barium triselenide [Pc, #7] by r²SCAN+rVV10 -> electron mass (at 9° from a) 0.21 m_e, electron mass (at 9° from the normal to the ab plane) 1.1 m_e, electron mass (along b) 9.9 m_e
ordered Ge0.1875Si0.8125 [P1, #1] by r²SCAN -> electron mass (at 11° from [111]) 0.26 m_e, electron mass (at 21° from [1−10]) 0.28 m_e, electron mass (at 13° from [11−1]) 0.30 m_e
Th2BO8P [P21/c, #14] by r²SCAN -> electron mass (along b) 20 m_e, electron mass (at 4° from [101]) 46 m_e
In2MgF4 [C2/c, #15] by r²SCAN -> electron mass (at 31° from [101]) 0.52 m_e, electron mass (along b) 0.88 m_e, electron mass (at 5° from [10−1]) 1.0 m_e
C18H14N2O3S [P-1, #2] by r²SCAN+rVV10 -> electron mass (at 21° from [1−10]) 3.5 m_e, electron mass (at 5° from [01−1]) 9.7 m_e, electron mass (at 15° from [111]) 20 m_e
ScFe2Ge2 [Pbcm] by r²SCAN -> electron mass (along a) 1.7 m_e, electron mass (along c) 1.8 m_e, electron mass (along b) 3.0 m_e
FeCO5 [P1, #1] by r²SCAN+U+rVV10 -> electron mass (at 4° from [1−11]) 11 m_e, electron mass (at 18° from [111]) 14 m_e
AcHAt2 [R3m, #160] by r²SCAN+rVV10 -> electron mass (in the ab plane) 0.46 m_e, electron mass (along c) 0.83 m_e
C32H32N6O2 [P-1, #2] by r²SCAN+rVV10 -> electron mass (at 6° from c) 6.5 m_e, electron mass (at 10° from [1−10]) 16 m_e
C15H12AgF3N4O3S [P-1, #2] by r²SCAN+rVV10 -> electron mass (at 19° from [111]) 2.7 m_e, electron mass (at 16° from [10−1]) 8.2 m_e, electron mass (at 18° from [1−11]) 20 m_e
PtHgCuO4 [Imma, #74] by r²SCAN -> electron mass (along b) 0.38 m_e, electron mass (along c) 0.46 m_e, electron mass (along a) 0.55 m_e
C5H5O2N3 [P21/m, #11] by r²SCAN+rVV10 -> electron mass (at 6° from the normal to the bc plane) 2.1 m_e, electron mass (along b) 2.3 m_e, electron mass (at 6° from c) 4.3 m_e
EuCeLiSe3 [Cmcm, #63] by r²SCAN+rVV10 -> electron mass (along a) 0.75 m_e, electron mass (along b) 1.0 m_e, electron mass (along c) 1.5 m_e
Ga2AgRbCl8 [P-3, #147] by r²SCAN+rVV10 -> electron mass (in the ab plane) 0.47 m_e, electron mass (along c) 0.49 m_e
KCuP2Se5 [P21/c] by r²SCAN+rVV10 -> electron mass (along b) 0.96 m_e, electron mass (at 5° from c) 1.5 m_e, electron mass (at 5° from the normal to the bc plane) 7.8 m_e
ZnKAsCl6 [P312, #149] by r²SCAN+rVV10 -> electron mass (in the ab plane) 1.6 m_e, electron mass (along c) 1.4 m_e